Relaxed structures from a DFT study of these cases:
- the reaction Pb* + CO(g) → Pb(CO)* at a top Pb atom (originally bonded to 7 F) on β-PbF2(111)
- the reaction Pb(CO)* + 2 F* → Pb vacancy + PbF2(CO)(g) at a top Pb atom (originally bonded to 7 F) on β-PbF2(111)
- the reaction Pb* + 2 F* → Pb vacancy + PbF2(g) at a top Pb atom (originally bonded to 7 F) on β-PbF2(111)
- the reaction Pb* + 2 F* + CO(g) → Pb vacancy + PbF2(CO)(g) at a top Pb atom (originally bonded to 7 F) on β-PbF2(111)
- the etch reaction PbF2(s) + CO(g) → PbF2(CO)(g) of bulk PbF2 (Fm-3m)
- a top Pb atom (originally bonded to 7 F) carrying 1 CO on β-PbF2(111)

They can include metastable forms and reference structures, such as a clean host or a free molecule. Learned potentials proposed many of the starting structures, and made any amorphous part.

A slab (CF54OPb27), relaxed in r2SCAN+rVV10 with the first 18 atoms held:
83
Lattice="12.4969 0 0 6.2484 10.8226 0 0 0 27.5" pbc="T T F"
F 4.166 0.001 6.001
F 8.331 0.001 6
F 12.496 0.004 6
F 2.083 3.609 6.001
F 6.249 3.609 6
F 10.413 3.61 6.001
F 4.167 7.217 6
F 8.331 7.219 6
F 12.497 7.216 6.001
Pb 4.162 2.405 6.655
Pb 8.329 2.406 6.654
Pb 12.493 2.402 6.655
Pb 6.244 6.012 6.654
Pb 10.411 6.012 6.655
Pb 14.575 6.012 6.655
Pb 8.329 9.618 6.656
Pb 12.495 9.621 6.655
Pb 16.66 9.619 6.654
F 10.408 1.234 7.543
F 8.33 4.798 7.538
F 2.103 1.208 7.55
F 6.237 1.22 7.566
F 4.209 4.809 7.623
F 12.468 4.815 7.556
F 6.229 8.387 7.607
F 10.434 8.417 7.568
F 14.559 8.419 7.561
F 14.572 5.875 9.033
F 4.142 2.385 9.099
F 8.329 2.381 9.102
F 12.54 2.362 9.081
F 6.306 5.95 9.11
F 10.365 5.982 9.099
F 8.321 9.659 9.056
F 12.491 9.701 9.09
F 16.706 9.75 9.074
Pb 14.498 8.527 9.943
Pb 2.081 1.188 9.997
Pb 6.232 1.238 10.045
Pb 10.423 1.228 10.022
Pb 8.349 4.794 10.007
Pb 12.517 4.845 10.024
Pb 4.199 4.851 9.986
Pb 6.211 8.373 10.037
Pb 10.424 8.4 10.022
F 16.662 7.237 10.161
F 12.469 7.195 10.412
F 8.39 0.122 10.935
F 8.382 7.169 10.912
F 4.122 0.036 10.992
F 2.129 3.541 11.02
F 6.264 3.567 11.012
F 10.382 3.621 10.998
F 6.237 10.766 11.045
O 14.649 6.195 11.808
C 15.403 6.857 12.343
F 13.696 8.791 12.337
F 8.324 4.815 12.522
F 10.623 8.402 12.539
F 6.247 1.052 12.558
F 10.431 1.183 12.563
F 1.928 1.301 12.58
F 12.446 4.788 12.568
F 6.041 7.986 12.621
F 4.554 5.222 12.812
Pb 8.285 0.015 13.397
Pb 12.434 0.012 13.393
Pb 14.474 3.513 13.384
Pb 10.413 3.657 13.413
Pb 8.367 7.149 13.381
Pb 10.418 10.817 13.4
Pb 6.298 3.646 13.451
F 4.099 2.44 13.842
Pb 12.45 7.423 13.779
F 8.277 9.611 13.824
F 16.556 9.459 13.939
F 8.343 2.387 14.009
F 12.538 2.366 14.129
F 10.342 6.008 14.18
Pb 4.57 7.166 14.29
F 12.31 9.618 14.54
F 6.7 5.831 14.56
F 14.71 6.577 14.557

A slab (CF54OPb27), relaxed in r2SCAN+rVV10 with the first 18 atoms held:
83
Lattice="12.4969 0 0 6.2484 10.8226 0 0 0 27.5" pbc="T T F"
F 4.166 0.001 6.001
F 8.331 0.001 6
F 12.496 0.004 6
F 2.083 3.609 6.001
F 6.249 3.609 6
F 10.413 3.61 6.001
F 4.167 7.217 6
F 8.331 7.219 6
F 12.497 7.216 6.001
Pb 4.162 2.405 6.655
Pb 8.329 2.406 6.654
Pb 12.493 2.402 6.655
Pb 6.244 6.012 6.654
Pb 10.411 6.012 6.655
Pb 14.575 6.012 6.655
Pb 8.329 9.618 6.656
Pb 12.495 9.621 6.655
Pb 16.66 9.619 6.654
F 10.41 1.228 7.549
F 8.337 4.803 7.542
F 14.576 8.436 7.525
F 2.104 1.207 7.554
F 6.245 1.207 7.564
F 4.192 4.816 7.623
F 12.468 4.806 7.552
F 6.222 8.387 7.62
F 10.421 8.415 7.555
F 14.513 5.968 9.029
F 4.151 2.382 9.1
F 8.331 2.392 9.104
F 12.544 2.38 9.095
F 6.313 5.94 9.117
F 10.408 6.007 9.101
F 8.326 9.644 9.065
F 12.479 9.635 9.09
F 16.651 9.73 9.089
Pb 14.552 8.504 9.917
Pb 2.081 1.199 10.015
Pb 6.247 1.212 10.044
Pb 10.422 1.223 10.028
Pb 4.224 4.826 9.999
Pb 8.358 4.789 10.008
Pb 12.518 4.839 10.042
Pb 6.224 8.369 10.047
Pb 10.406 8.402 10.019
F 16.67 7.24 10.159
F 8.396 0.112 10.901
F 12.348 7.147 10.852
F 8.378 7.182 10.924
F 4.123 0.027 11.003
F 2.138 3.531 11.011
F 6.282 3.548 10.954
F 10.401 3.622 10.993
F 6.224 10.753 11.036
O 14.701 6.16 11.742
F 13.959 8.777 12.332
C 15.433 6.78 12.354
F 6.253 1.058 12.541
F 8.321 4.801 12.512
F 10.525 8.44 12.546
F 10.439 1.205 12.557
F 1.922 1.254 12.576
F 12.484 4.726 12.564
F 6.035 7.956 12.625
F 4.639 5.201 12.701
Pb 4.157 0.003 13.412
Pb 12.442 0.011 13.402
Pb 14.475 3.539 13.425
Pb 6.31 3.616 13.439
Pb 10.401 3.608 13.417
Pb 8.339 7.148 13.391
Pb 14.524 10.795 13.424
Pb 12.413 7.334 13.484
F 4.124 2.448 13.86
F 8.254 9.592 13.872
F 16.538 9.43 13.972
F 8.364 2.406 14.056
F 10.384 6.03 14.073
F 12.533 2.345 14.161
Pb 4.555 7.104 14.274
F 12.358 9.595 14.347
F 14.769 6.141 14.442
F 6.664 5.801 14.57

A slab (CF54OPb27), relaxed in r2SCAN+rVV10 with the first 18 atoms held:
83
Lattice="12.4969 0 0 6.2484 10.8226 0 0 0 27.5" pbc="T T F"
F 4.166 0.001 6.001
F 8.331 0.001 6
F 12.496 0.004 6
F 2.083 3.609 6.001
F 6.249 3.609 6
F 10.413 3.61 6.001
F 4.167 7.217 6
F 8.331 7.219 6
F 12.497 7.216 6.001
Pb 4.162 2.405 6.655
Pb 8.329 2.406 6.654
Pb 12.493 2.402 6.655
Pb 6.244 6.012 6.654
Pb 10.411 6.012 6.655
Pb 14.575 6.012 6.655
Pb 8.329 9.618 6.656
Pb 12.495 9.621 6.655
Pb 16.66 9.619 6.654
F 10.421 1.213 7.531
F 8.342 4.814 7.531
F 2.09 1.195 7.556
F 6.236 1.196 7.554
F 4.176 4.812 7.559
F 12.487 4.807 7.557
F 10.408 8.431 7.556
F 14.585 8.428 7.559
F 6.221 8.405 7.657
F 4.151 2.378 9.092
F 8.309 2.394 9.059
F 12.534 2.405 9.097
F 6.316 5.954 9.114
F 10.432 6.048 9.097
F 14.525 5.983 9.091
F 8.345 9.629 9.061
F 12.465 9.623 9.092
F 16.643 9.711 9.114
Pb 2.068 1.162 9.992
Pb 6.254 1.208 10.003
Pb 10.407 1.23 10.013
Pb 4.197 4.801 9.992
Pb 8.35 4.793 10.013
Pb 10.371 8.428 9.992
Pb 14.586 8.453 9.99
Pb 12.529 4.83 10.056
Pb 6.216 8.4 10.067
F 4.177 7.224 10.313
F 4.202 0.023 10.945
F 12.42 0.043 10.873
F 8.341 0.124 10.934
F 6.359 3.556 10.934
F 8.331 7.13 10.873
F 10.435 3.623 11.023
F 14.544 3.567 10.961
F 12.442 7.206 10.962
O 14.888 6.192 12.08
F 8.189 9.54 12.39
F 10.437 1.163 12.524
F 2.112 1.377 12.531
F 4.287 4.431 12.469
F 8.298 4.856 12.524
F 10.58 8.36 12.531
F 14.309 8.714 12.471
F 6.12 1.129 12.571
F 12.51 4.819 12.576
F 5.745 8.13 12.708
C 15.638 6.63 12.804
Pb 4.171 0.004 13.336
Pb 8.312 7.274 13.297
Pb 6.291 10.777 13.297
Pb 8.336 0.043 13.404
Pb 2.13 3.444 13.39
Pb 6.288 3.597 13.404
Pb 10.465 3.634 13.4
Pb 12.377 7.34 13.39
F 8.391 2.442 13.982
F 12.571 2.355 14.024
F 10.403 6.107 14.021
F 4.086 2.276 14.201
F 12.345 9.62 14.202
F 6.407 5.91 14.308
F 16.65 9.813 14.304
Pb 5.011 7.707 14.798
F 6.915 8.808 15.03

A slab (CF54OPb27), relaxed in r2SCAN+rVV10 with the first 18 atoms held:
83
Lattice="12.4969 0 0 6.2484 10.8226 0 0 0 27.5" pbc="T T F"
F 4.166 0.001 6.001
F 8.331 0.001 6
F 12.496 0.004 6
F 2.083 3.609 6.001
F 6.249 3.609 6
F 10.413 3.61 6.001
F 4.167 7.217 6
F 8.331 7.219 6
F 12.497 7.216 6.001
Pb 4.162 2.405 6.655
Pb 8.329 2.406 6.654
Pb 12.493 2.402 6.655
Pb 6.244 6.012 6.654
Pb 10.411 6.012 6.655
Pb 14.575 6.012 6.655
Pb 8.329 9.618 6.656
Pb 12.495 9.621 6.655
Pb 16.66 9.619 6.654
F 10.415 1.21 7.544
F 8.332 4.814 7.531
F 12.481 4.799 7.545
F 10.412 8.435 7.531
F 14.586 8.429 7.533
F 2.102 1.201 7.551
F 6.243 1.209 7.553
F 6.227 8.382 7.631
F 4.185 4.821 7.672
F 4.151 2.388 9.098
F 8.35 2.391 9.091
F 12.527 2.392 9.081
F 6.292 5.921 9.13
F 14.461 6.013 9.081
F 10.428 6.068 9.06
F 8.347 9.621 9.069
F 12.469 9.624 9.071
F 16.637 9.701 9.094
Pb 10.403 8.43 9.941
Pb 14.571 8.466 9.935
Pb 2.086 1.208 10.004
Pb 10.428 1.206 10.015
Pb 8.373 4.799 10.005
Pb 12.505 4.833 10.037
Pb 6.25 1.219 10.062
Pb 4.29 4.774 10.067
Pb 6.203 8.349 10.064
F 16.625 7.245 10.269
F 6.4 3.561 10.838
F 8.402 0.102 10.915
F 14.408 3.533 10.913
F 8.399 7.221 10.856
F 10.416 3.591 11.022
F 12.362 7.173 11.009
F 10.371 10.8 10.986
F 18.706 10.759 11.006
O 14.854 6.028 11.99
F 4.147 2.909 12.315
F 5.487 5.776 12.318
F 14.178 8.701 12.415
F 6.294 1.053 12.513
F 1.95 1.21 12.547
F 8.317 4.841 12.494
F 10.578 8.574 12.542
F 10.431 1.183 12.561
F 12.56 4.735 12.599
C 15.548 6.715 12.563
F 6.196 8.327 12.69
Pb 4.183 0.042 13.344
Pb 2.002 3.414 13.296
Pb 6.2 3.76 13.316
Pb 8.43 7.192 13.312
Pb 8.358 0.038 13.415
Pb 10.408 3.58 13.413
Pb 12.38 7.416 13.4
Pb 18.667 10.751 13.418
F 8.353 2.442 13.935
F 10.439 6.122 13.974
F 8.454 9.624 13.964
F 12.466 2.328 14.098
F 16.613 9.591 14.086
Pb 4.943 7.057 14.331
F 12.267 9.618 14.285
F 3.992 4.948 14.418
F 6.902 5.902 14.708
